Computed values

CaZrFe4 (space group F-43m, #216) | MACE-MPA-0 (machine-learned potential) | heat of formation: 0.03 eV/atom
CoPt2Si6 (space group Immm) | PBEsol | heat of formation: -0.54 eV/atom
B2 MgAu (space group Pm-3m) | LDA | heat of formation: -0.66 eV/atom
Ga7P2As5 (space group R3m, #160) | SevenNet-l3i5 (machine-learned potential) | heat of formation: -0.36 eV/atom
Cd4S3Te (space group P3m1, #156) | WC (remark: doubtful: it includes the strain energy of another functional's geometry) | heat of formation: -0.53 eV/atom
Y3Co9Ni4B2 (space group P6/mmm, #191) | PBE | heat of formation: -0.28 eV/atom
Pb3Ge8C (space group Pm) | PET-OMat-S (machine-learned potential) | heat of formation: 0.33 eV/atom
HfSnGe2O8 (space group I-4m2, #119) | LDA (remark: doubtful: it includes the strain energy of another functional's geometry) | heat of formation: -2.34 eV/atom